Simulation summary

La-Pt-Au compound LaPtAu2 (C2/c, no. 15), uniaxially strained by +2.4% along [100] by MACE-MPA-0 (machine-learned potential) -> V/N 22.3 Å^3/atom
MnIrCoGe (manganese iridium cobalt germanide) (F-43m, no. 216) by DFT (PBEsol) -> compression modulus 235 GPa
Ca2HgO3 (calcium mercury oxide) (P-3m1, no. 164) by DFT-LDA -> calculated band gap 1.26 eV
Hf-Cr-Ni compound HfCrNi6 (Pmm2, no. 25) by r2SCAN meta-GGA -> enthalpy of formation -0.18 eV atom⁻¹
Hf-Ti-Ru-Ni compound HfTiRuNi (P4mm, no. 99) by DFT (PBEsol) -> V/N 14.8 Å^3/atom
Fe3As (iron arsenide) (P63/mmc, no. 194), FM configuration by WC -> V/N 12.2 Å^3/atom
SrY2S3 (strontium yttrium sulfide) (P-3m1, no. 164), P3m1 configuration, 33% heteroatomic pairs by r2SCAN meta-GGA -> theoretical density 4.381 g/cm3, mean nearest-neighbor separation 2.808 Å, a 3.992 Å, lattice parameter c 19.86 Å
MgCdHg2Se4 (magnesium cadmium mercury selenide) (I-42m, no. 121), (110) biaxial strain, ε = +1% by r2SCAN meta-GGA -> V/N 28.8 Å^3/atom
BeHgZn3Se5 (beryllium mercury zinc selenide) (Imm2, no. 44) by DFT (PBEsol) -> enthalpy of formation -0.56 eV atom⁻¹
LaSc3O6 (R-3) by r2SCAN0 -> calculated band gap 6.75 eV
LaNb2Si2C (P4/mmm) by r2SCAN meta-GGA -> enthalpy of formation -0.69 eV atom⁻¹
SrPdBr6 (strontium palladium bromide) (R-3, no. 148), uniaxially strained by -1% along [1-100] by HSE06 hybrid DFT -> lattice parameter c 18.91 Å, theoretical density 4.498 g/cm3, mean nearest-neighbor separation 2.554 Å, shortest center-to-vertex distance in the Br coordination polyhedron 2.470 Å, longest Br–X distance (X = first-shell neighbor) 2.472 Å
Mg2Al2Se5 (P-3m1) by HSE06+D3 -> V/N 23.1 Å^3/atom
Cs-Rb-Ag-Bi compound CsRbAgBi (Amm2, no. 38) by DFT (PBEsol) -> enthalpy of formation -0.30 eV atom⁻¹
Ba-Pd-Pb compound BaPdPb3 (I4mm, no. 107) by HSE06 hybrid DFT -> enthalpy of formation -0.58 eV atom⁻¹
SrBi2S6 (strontium bismuth sulfide) (P-31m, no. 162) by HSE06 hybrid DFT -> calculated band gap 0.67 eV
Co7Pd (P-6m2) by r2SCAN meta-GGA -> a 5.064 Å, lattice parameter c 4.066 Å, theoretical density 9.543 g/cm3, mean nearest-neighbor separation 2.475 Å
L10 FePd (P4/mmm, no. 123) by DFT (PBEsol) -> lowest q = 0 optical phonon frequency ν_opt (minus sign if imaginary) 175.6 cm⁻¹
InCrGaF6 (indium chromium gallium fluoride) (C2, no. 5) by AM05 (remark: doubtful: it includes the strain energy of another functional's geometry) -> enthalpy of formation -2.24 eV atom⁻¹
O4 Si1 Ti1 (I41/a, no. 88), uniaxially strained by +1.5% along [110] by r2SCAN meta-GGA -> lattice parameter c 10.15 Å, theoretical density 4.347 g/cm3, mean nearest-neighbor separation 1.710 Å, shortest center-to-vertex distance in the Si coordination polyhedron 1.653 Å, longest Si–X distance (X = first-shell neighbor) 1.660 Å, ⟨ε⊥⟩ -0.533 %
Al2 As2 In3 Sb3 (Cm, no. 8), (001) biaxial strain, ε = -2% by HSE06 hybrid DFT -> calculated band gap 0.86 eV
Hg3ZnTe4 (R3m) by GAM -> compression modulus 28 GPa
Cr3NbZr2N6 (chromium niobium zirconium nitride) (P3m1, no. 156), using the Cr3NbTi2N6 cell parameters by DFT (PBEsol) -> net spin moment 0.50 μB per atom
Mg-Ni-Ag-In compound MgNiAgIn (P-42m, no. 111) by PBEsol+DMFT -> maximum PM-phase persistent d-shell moment 0.104 μB, largest instantaneous d-shell magnetic moment 0.927 μB, quasiparticle mass renormalisation 1.231
In7GaP2As6 (Pmm2), +1% biaxial strain in the (001) plane by B3LYP -> calculated minimum direct energy gap 0.715 eV
orthorhombic LaInO3, (001) biaxial strain, ε = +2.4% by HSE06@PBE -> calculated band gap 4.02 eV
Ir-Ni compound IrNi5 (P-62m, no. 189), pressure: 4 GPa by HSE06 hybrid DFT -> calculated band gap 0.00 eV
C1 Mo3 N5 Ti3 (P3m1, no. 156) by PET-OMat-S (machine-learned potential) -> elastic modulus C11 433.3 GPa, elastic modulus C12 183.2 GPa, elastic modulus C13 238.4 GPa, elastic modulus C33 400.9 GPa, elastic modulus C44 -68.71 GPa
Sc-Ti-Ni compound ScTiNi (Pnma, no. 62) by SevenNet-l3i5 (machine-learned potential) (remark: doubtful: it relaxed to a cell whose proportions differ from the given one's by over 8%; without LO-TO splitting) -> highest-frequency Γ mode without LO–TO splitting 259 cm⁻¹
Cl6 Li2 Te1 (P-31m, no. 162) by SevenNet-l3i5+D3(BJ) (machine-learned potential) -> V/N 23.3 Å^3/atom
Ag2 As1 Pd2 Sb1 (P4mm, no. 99), using the Rh2Pd2SbAs cell parameters by r2SCAN meta-GGA -> mean nearest-neighbor separation 2.549 Å, ⟨dNN⟩ (Ag site, 12-fold coordination) 2.786 Å
La6TaO12 (lanthanum tantalum oxide) (R-3, no. 148) by SevenNet-l3i5 (machine-learned potential) -> enthalpy of formation -3.32 eV atom⁻¹